Calculated properties

Task: estimate the r2SCAN meta-GGA result for Mo2AmO7F (P2/c).
Answer: energy above hull 19 meV/atom, cohesive energy 5.66 eV/atom, density 5.50 g/cm³ and formation energy with spin-orbit coupling -2.554 eV/atom

Task: estimate the r2SCAN meta-GGA result for the Ni-Zn compound Ni3Zn (C2/m).
Answer: permittivity at 633 nm (ε1) -11 and permittivity at 633 nm (ε2) 19

Task: estimate the r2SCAN meta-GGA result for the La-Sc-Mg-Zn compound LaScMgZn (P4mm).
Answer: bulk modulus 48 GPa

Q: What does r2SCAN+rVV10 give for VSbTe4 (C2/m)?
A: The states at Fermi level with spin-orbit coupling is 0.38 per eV per atom.

Q: What does r2SCAN meta-GGA give for the Sc-Rh-Ga compound Sc2RhGa (Fm-3m)?
A: The electrons per atom (filled shells, Ga 4p) is 2.6 and the band centre from the Fermi level (filled shells, Ga 4p) is -2.56 eV.

Task: estimate the r2SCAN+rVV10 result for CsH4I3 (C2/m).
Answer: electron mass within layers 1.9 m_e, electron density of states mass 3.1 m_e, effective density of conduction states at 300 K 1.4e+20 per cm³, distance to the next conduction band 2.60 eV, hole mass 1.4 m_e and hole mass within layers 2.1 m_e

Task: estimate the r2SCAN meta-GGA result for the Sr-Ag-Zn-Sn compound SrAgZn2Sn (Imm2).
Answer: width of hyperbolic range 0.00 eV and mean interband ε2 from 800 to 2500 nm 21

Task: estimate the r2SCAN+rVV10 result for C13H15FN2O3 (P-1).
Answer: mean Bader basin volume (C) 8.8 Å³, mean Bader basin volume (H) 6.3 Å³, mean Bader basin volume (O) 16.6 Å³, mean Bader basin volume (N) 8.8 Å³ and mean Bader basin volume (F) 14.5 Å³

Task: estimate the r2SCAN+rVV10 result for RuC6O6B2F8 (I4/m).
Answer: field gradient Vzz (Ru) 0.43 ×10²¹ V/m², field gradient's asymmetry (Ru) 0.00, quadrupole coupling size (Ru) 4.74 MHz, highest NQR line (Ru) 1.42 MHz, field gradient Vzz (B) 0.009 ×10²¹ V/m² and field gradient's asymmetry (B) 0.00

Q: What does HSE06 hybrid DFT give for barium lead iridium oxide (Ba2PbIrO6) (C2/m)?
A: The computed least direct gap is 0.92 eV.

Task: estimate the r2SCAN meta-GGA result for Ti2CS (P63/mmc).
Answer: reflectance (450 nm) 34 %, reflectance (550 nm) 45 %, reflectance (633 nm) 51 % and reflectance (650 nm) 51 %

Task: estimate the r2SCAN meta-GGA result for the Sc-Ga compound Sc5Ga3 (C2/m).
Answer: nearest neighbours (Ga–Ga) 2.75 Å and nearest neighbours (Sc–Ga) 2.80 Å